Calculated properties

Compound	Symmetry	Case	Theory	Remark	Ea for diffusion at constant cv [eV]
Mo3Al	Pm-3n	Ge migration by the vacancy mechanism, starting from Ge on Mo's site and a vacancy of Mo, whose lowest pair has Ge moved to Al's site	RPBE on r²SCAN geometries	the same calculation in r2SCAN missed its lab check; an upper bound	1.61
Ti3SiC2	P63/mmc	Na migration by the vacancy mechanism, on Si's site, paired with a vacancy of Si	DFT-r2SCAN	this method missed its lab check	0.91
WSi2	I4/mmm	Pd migration by the vacancy mechanism, on Si's site, paired with a vacancy of Si	DFT-r2SCAN	this method missed its lab check; may not be converged with the cell's size	0.93
molybdenum phosphide (MoP)	P-6m2, No. 187	Bi diffusing by the vacancy mechanism, replacing molybdenum, with a molybdenum-site vacancy as its partner	DFT-r2SCAN	this method missed its lab check; a structure wasn't relaxed in its final electronic state; a saddle isn't fully relaxed; an upper bound	3.42
NiSi2	Fm-3m	Sb migration by the vacancy mechanism, on Si's site, paired with a vacancy of Si	optB86b-vdW on r²SCAN geometries	the same calculation in r2SCAN missed its lab check; an upper bound	0.66
W2C	P-31m	Cr migration by the vacancy mechanism, on W's site, paired with a vacancy of W	PBEsol on r²SCAN geometries	the same calculation in r2SCAN missed its lab check	2.34
palladium silicide (Pd2Si)	P-62m, No. 189	Sb diffusing by the vacancy mechanism, replacing palladium, with a palladium-site vacancy as its partner	RPBE on r²SCAN geometries	the same calculation in r2SCAN missed its lab check; the whole cell distorts, so it may depend on the cell's size; an upper bound	0.77
trinickel silicide (Ni3Si)	Pm-3m, No. 221	Co diffusing by the vacancy mechanism, replacing nickel, with a nickel-site vacancy as its partner	PBEsol on r²SCAN geometries	the same calculation in r2SCAN missed its lab check; an upper bound	1.23
IrAl	Pm-3m, No. 221	Cd diffusing by the vacancy mechanism, replacing aluminum, with an aluminum-site vacancy as its partner	DFT-r2SCAN	this method missed its lab check; the ideal crystal is unstable in this method	2.49
molybdenum mononitride (MoN)	Pnma, No. 62	Na diffusing by the vacancy mechanism, replacing molybdenum, paired with a molybdenum vacancy, with b < c < a	RPBE on r²SCAN geometries	the same calculation in r2SCAN missed its lab check; the perfect host can distort, which makes this less sure; a structure wasn't relaxed in its final electronic state	2.43
Ni2Al3	P-3m1, No. 164	Si diffusing by the vacancy mechanism, replacing aluminum, with an aluminum-site vacancy as its partner	PBEsol on r²SCAN geometries	the same calculation in r2SCAN missed its lab check	0.89
nickel monoaluminide (NiAl)	Pm-3m, No. 221	Zr diffusing by the vacancy mechanism, begun from Zr on an Ni site and an Ni vacancy, lowest pair configuration with Zr relocated to an Al site	optB86b-vdW on r²SCAN geometries	the same calculation in r2SCAN missed its lab check; an upper bound	2.17